Calculated properties

| compound | space group | case | method | theoretical E_g [eV] | experiment |
|---|---|---|---|---|---|
| In6AlAs6P | R3m | - | HISS | 1.0 | - |
| Hf6NiSb2 | P-62m | at the lattice parameters of Hf6NiGa2 | HSE12s | 0.0 | - |
| In4Al3P6As | Cm | at the lattice parameters of In4Al3P6Sb | HSE06 | 2.0 | - |
| boron arsenide (BAs) | Fm-3m | - | r2SCAN | 0.0 | BAs (F-43m): band gap = 1.8 eV (approximate value) |
| hexagonal delafossite YCuO2 | - | under biaxial strain of +1% in the (0001) plane, other dimensions fixed | r2SCAN+rVV10 | 2.9 | unstrained YCuO2 (phase not stated): optical gap = 3.5 eV |
| CdZnS2 | R3m | -2.4% uniaxial strain along [0001], other dimensions held | r2SCAN0 | 3.5 | - |
| YRh3Ga2 | P6/mmm | - | rev-vdW-DF2 | 0.0 | - |
| BaSrHf2O6 | R3 | strained +1.5% in shear between [0001] and [11-20] | PBEsol | 4.4 | - |
| lithium arsenide (Li3As) | Fm-3m | - | PBEsol | 1.2 | - |
| BaNiZnF6 | P312 | - | TPSS | 2.5 | - |
| Ca2PBr | R-3m | - | HSE06@PBE | 2.4 | - |
| AlCdInO4 | R3m | - | HSE06 | 2.6 | - |
| arsenic triselenide (As2Se3) | C2/m | uniaxial strain ∥ [010]: -1% | PBE0 | 1.6 | unstrained As2Se3 (amorphous): optical gap = 1.76 eV (Tauc plot) |
| Y4Se3OF4 | I4mm | - | CAM-B3LYP | 5.6 | - |
| MgPd2Cu | P4/mmm | - | HSE12s | 0.0 | - |
| PdIn2 | P4/nmm | - | vdW-DF-C09 | 0.0 | - |